Simulation summary

Mg$_{31}$NiO$_{32}$ [Pm$\bar{3}$m] | r2SCAN+U | electron density of states mass: 18 m_e | effective density of conduction states at 300 K: 1.8e+21 per cm³ | distance to the next conduction band of its spin: 0.00 eV | distance to the conduction bottom of the other spin: 0.84 eV | hole mass: 6.2 m_e | hole density of states mass: 6.1 m_e
C13H15FN2O3 [P-1] | r2SCAN+rVV10 | electron density of states mass: 12 m_e | effective density of conduction states at 300 K: 1.1e+21 per cm³ | distance to the next conduction band: 0.14 eV | hole mass: 12 m_e | hole density of states mass: 8.0 m_e | effective density of valence states at 300 K: 5.7e+20 per cm³
NaEr(SO4)2 [P21/m] | r²SCAN | electron density of states mass: 5.8 m_e | effective density of conduction states at 300 K: 3.5e+20 per cm³ | distance to the next conduction band: 0.00 eV | hole mass: 5.0 m_e | hole density of states mass: 11 m_e | effective density of valence states at 300 K: 8.8e+20 per cm³
Na$_2$CuAlP$_2$ [Ibam] | r²SCAN | electron density of states mass: 1.1 m_e | effective density of conduction states at 300 K: 2.9e+19 per cm³ | distance to the next conduction band: 0.31 eV | hole mass: 0.54 m_e | hole density of states mass: 0.78 m_e | effective density of valence states at 300 K: 1.7e+19 per cm³
C$_{10}$H$_{10}$F$_6$O [P$\bar{1}$] | r2SCAN+rVV10 | electron density of states mass: 6.3 m_e | effective density of conduction states at 300 K: 4e+20 per cm³ | distance to the next conduction band: 0.27 eV | hole mass: 17 m_e | hole density of states mass: 14 m_e | effective density of valence states at 300 K: 1.3e+21 per cm³
Zn2Ge2AsP3 [C2] | r²SCAN | electron density of states mass: 0.94 m_e | effective density of conduction states at 300 K: 2.3e+19 per cm³ | distance to the next conduction band: 0.02 eV | hole mass: 0.37 m_e | hole density of states mass: 0.50 m_e | effective density of valence states at 300 K: 9e+18 per cm³
CaAg$_2$F$_8$ [I422] | r²SCAN | electron density of states mass: 5.8 m_e | effective density of conduction states at 300 K: 3.5e+20 per cm³ | distance to the next conduction band: 0.06 eV | hole mass: 3.4 m_e | hole density of states mass: 3.8 m_e | effective density of valence states at 300 K: 1.8e+20 per cm³
Bi$_6$ZrO$_8$(PO$_4$)$_2$ [C2] | r²SCAN | electron density of states mass: 0.70 m_e | effective density of conduction states at 300 K: 1.5e+19 per cm³ | distance to the next conduction band: 0.50 eV | hole mass: 3.2 m_e | hole density of states mass: 3.8 m_e | effective density of valence states at 300 K: 1.9e+20 per cm³
Cr$_2$Ti$_3$Sn(PO$_4$)$_6$ [P1] | r2SCAN+U | electron density of states mass: 12 m_e | effective density of conduction states at 300 K: 1.1e+21 per cm³ | distance to the next conduction band of its spin: 0.13 eV | distance to the conduction bottom of the other spin: 0.20 eV | hole density of states mass: 16 m_e | effective density of valence states at 300 K: 1.6e+21 per cm³
Rb$_2$HoBiS$_4$ [P2/m] | r2SCAN+rVV10 | electron density of states mass: 0.58 m_e | effective density of conduction states at 300 K: 1.1e+19 per cm³ | distance to the next conduction band: 0.44 eV | hole mass: 0.80 m_e | hole density of states mass: 1.4 m_e | effective density of valence states at 300 K: 4.3e+19 per cm³
C$_{18}$H$_{42}$N$_4$O$_4$ [P$\bar{1}$] | r2SCAN+rVV10 | electron density of states mass: 4.2 m_e | effective density of conduction states at 300 K: 2.2e+20 per cm³ | distance to the next conduction band: 0.16 eV | hole mass: 44 m_e | hole density of states mass: 18 m_e | effective density of valence states at 300 K: 1.9e+21 per cm³
C$_{10}$H$_8$N$_4$O$_{14}$SYb$_2$ [C2/c] | r2SCAN+rVV10 | electron density of states mass: 21 m_e | effective density of conduction states at 300 K: 2.5e+21 per cm³ | distance to the next conduction band of its spin: 0.00 eV | distance to the conduction bottom of the other spin: 2.93 eV | hole mass: 4.9 m_e | hole mass within layers: 3.4 m_e
NiCr$_2$Ti$_3$(PO$_4$)$_6$ [P1] | r2SCAN+U | electron density of states mass: 9.6 m_e | effective density of conduction states at 300 K: 7.4e+20 per cm³ | distance to the next conduction band of its spin: 0.06 eV | distance to the conduction bottom of the other spin: 0.02 eV | hole mass: 13 m_e | hole density of states mass: 7.9 m_e
Bi$_{25}$GaO$_{39}$ [P1] | r²SCAN | electron density of states mass: 1.6 m_e | effective density of conduction states at 300 K: 5e+19 per cm³ | distance to the next conduction band: 0.01 eV | hole mass: 2.6 m_e | hole density of states mass: 2.5 m_e | effective density of valence states at 300 K: 9.7e+19 per cm³
K$_2$Mg$_3$Cl$_8$ [C2/m] | r2SCAN+rVV10 | electron density of states mass: 0.44 m_e | effective density of conduction states at 300 K: 7.2e+18 per cm³ | distance to the next conduction band: 1.72 eV | hole mass: 6.2 m_e | hole density of states mass: 13 m_e | effective density of valence states at 300 K: 1.2e+21 per cm³
BeMoN$_2$ [P6$_3$mc] | r²SCAN | electron density of states mass: 2.0 m_e | effective density of conduction states at 300 K: 7.1e+19 per cm³ | distance to the next conduction band: 0.88 eV | hole mass: 0.50 m_e | hole density of states mass: 0.49 m_e | effective density of valence states at 300 K: 8.7e+18 per cm³